Simulation summary

With binary-encounter-Bethe (BEB) theory on G0W0 levels//ωB97X-D3(BJ), we obtain for gaseous AsCl2(SH) (name: dichloro(sulfanyl)arsine) (remark: this method missed its lab check) a peak value of the total electron ionisation cross-section Q_ion of 14.9 Å². Calculations on gaseous Ru(CO)4(py) (name: tetracarbonyl(pyridine)ruthenium) with binary-encounter-Bethe (BEB) theory on Hartree-Fock orbitals with an ωB97M-V threshold (remark: not checked against measurements) yield a peak value of the total electron ionisation cross-section Q_ion of 26.7 Å² and an E(σ_max) for electron-impact ionization of 86 eV. Calculations on gaseous ZrCl3(NC4H8) (name: trichloro(pyrrolidino)zirconium) with binary-encounter-Bethe (BEB) theory on G0W0 levels//ωB97X-D3(BJ) (remark: not checked against measurements) yield a peak value of the total electron ionisation cross-section Q_ion of 27.4 Å² and an E(σ_max) for electron-impact ionization of 72 eV. With binary-encounter-Bethe (BEB) theory on G0W0 levels//ωB97X-D3(BJ), we obtain for gaseous GaMe3(NMe3) (name: trimethyl(trimethylamine)gallium) (remark: this method missed its lab check) a peak value of the total electron ionisation cross-section Q_ion of 24.7 Å². With binary-encounter-Bethe (BEB) theory on G0W0 levels//ωB97X-D3(BJ), we obtain for gaseous HSCH2CH2SH (name: 1,2-ethanedithiol) (remark: this method missed its lab check) a peak value of the total electron ionisation cross-section Q_ion of 14.2 Å². With binary-encounter-Bethe (BEB) theory on G0W0 levels//ωB97X-D3(BJ), we obtain for gaseous ZnH(tBu) (name: (tert-butyl)hydridozinc) (remark: this method missed its lab check) a peak value of the total electron ionisation cross-section Q_ion of 15.3 Å². With binary-encounter-Bethe (BEB) theory on G0W0 levels//ωB97X-D3(BJ), we obtain for gaseous Cr(CO)4(PH3) (name: tetracarbonyl(phosphine)chromium) (remark: not checked against measurements) a peak value of the total electron ionisation cross-section Q_ion of 21.7 Å² and an E(σ_max) for electron-impact ionization of 86 eV. With binary-encounter-Bethe (BEB) theory on G0W0 levels//ωB97X-D3(BJ), we obtain for gaseous TiCl4(AsH3) (name: (arsine)tetrachlorotitanium) (remark: not checked against measurements) a peak value of the total electron ionisation cross-section Q_ion of 22.5 Å² and an E(σ_max) for electron-impact ionization of 67 eV. Calculations on gaseous ZnMe(NEtMe) (name: (ethylmethylamido)(methyl)zinc) with binary-encounter-Bethe (BEB) theory on G0W0 levels//ωB97X-D3(BJ) (remark: this method missed its lab check) yield a peak value of the total electron ionisation cross-section Q_ion of 17.6 Å². With binary-encounter-Bethe (BEB) theory on G0W0 levels//ωB97X-D3(BJ), we obtain for gaseous TiCl(NH3) (name: amminechlorotitanium) (remark: not checked against measurements; a ground state's spin is unsure) a peak value of the total electron ionisation cross-section Q_ion of 13.0 Å² and an E(σ_max) for electron-impact ionization of 64 eV. Calculations on gaseous TeCl(OEt) (name: chloro(ethoxo)tellurium) with binary-encounter-Bethe (BEB) theory on G0W0 levels//ωB97X-D3(BJ) (remark: this method missed its lab check) yield a peak value of the total electron ionisation cross-section Q_ion of 16.1 Å². With binary-encounter-Bethe (BEB) theory on G0W0 levels//ωB97X-D3(BJ), we obtain for gaseous SbCl3(OH2) (name: aquatrichloroantimony) (remark: this method missed its lab check) a peak value of the total electron ionisation cross-section Q_ion of 17.1 Å². With binary-encounter-Bethe (BEB) theory on G0W0 levels//ωB97X-D3(BJ), we obtain for gaseous TeCl(SMe) (name: chloro(methanethiolato)tellurium) (remark: this method missed its lab check) a peak value of the total electron ionisation cross-section Q_ion of 16.1 Å². With binary-encounter-Bethe (BEB) theory on Hartree-Fock orbitals with an ωB97M-V threshold, we obtain for gaseous In(NH2)3 (name: triamidoindium) (remark: this method missed its lab check) a peak value of the total electron ionisation cross-section Q_ion of 12.0 Å². Calculations on gaseous SiMe3(hfac) (name: (hexafluoroacetylacetonato)trimethylsilane) with binary-encounter-Bethe (BEB) theory on G0W0 levels//ωB97X-D3(BJ) (remark: this method missed its lab check) yield a peak value of the total electron ionisation cross-section Q_ion of 29.8 Å². With binary-encounter-Bethe (BEB) theory on Hartree-Fock orbitals with an ωB97M-V threshold, we obtain for gaseous GeH2(py) (name: dihydrido(pyridine)germanium) (remark: this method missed its lab check) a peak value of the total electron ionisation cross-section Q_ion of 16.6 Å². Calculations on gaseous ZnMe2(OMe2) (name: (dimethyl ether)dimethylzinc) with binary-encounter-Bethe (BEB) theory on G0W0 levels//ωB97X-D3(BJ) (remark: this method missed its lab check) yield a peak value of the total electron ionisation cross-section Q_ion of 17.7 Å². With binary-encounter-Bethe (BEB) theory on G0W0 levels//ωB97X-D3(BJ), we obtain for gaseous Sc(OAc)3 (name: tris(acetato)scandium) (remark: not checked against measurements) a peak value of the total electron ionisation cross-section Q_ion of 26.3 Å² and an E(σ_max) for electron-impact ionization of 88 eV. With binary-encounter-Bethe (BEB) theory on G0W0 levels//ωB97X-D3(BJ), we obtain for gaseous Fe(C4H6)(CO) (name: (butadiene)(carbonyl)iron) (remark: not checked against measurements; spin-contaminated) a peak value of the total electron ionisation cross-section Q_ion of 18.1 Å² and an E(σ_max) for electron-impact ionization of 82 eV. With binary-encounter-Bethe (BEB) theory on G0W0 levels//ωB97X-D3(BJ), we obtain for gaseous W(CO)5 (name: pentacarbonyltungsten) (remark: not checked against measurements) a peak value of the total electron ionisation cross-section Q_ion of 21.2 Å² and an E(σ_max) for electron-impact ionization of 84 eV. With binary-encounter-Bethe (BEB) theory on Hartree-Fock orbitals with an ωB97M-V threshold, we obtain for gaseous AsH2(OiPr) (name: isopropoxyarsine) (remark: this method missed its lab check) a peak value of the total electron ionisation cross-section Q_ion of 13.5 Å². With binary-encounter-Bethe (BEB) theory on G0W0 levels//ωB97X-D3(BJ), we obtain for gaseous H2S2 (name: disulfane) (remark: this method missed its lab check) a peak value of the total electron ionisation cross-section Q_ion of 8.52 Å². Calculations on gaseous RuHCl3 (name: trichlorohydridoruthenium) with binary-encounter-Bethe (BEB) theory on G0W0 levels//ωB97X-D3(BJ) (remark: not checked against measurements; a ground state's spin is unsure) yield a peak value of the total electron ionisation cross-section Q_ion of 16.1 Å² and an E(σ_max) for electron-impact ionization of 72 eV. With binary-encounter-Bethe (BEB) theory on G0W0 levels//ωB97X-D3(BJ), we obtain for gaseous IO (name: iodine monoxide) (remark: this method missed its lab check) a peak value of the total electron ionisation cross-section Q_ion of 6.41 Å².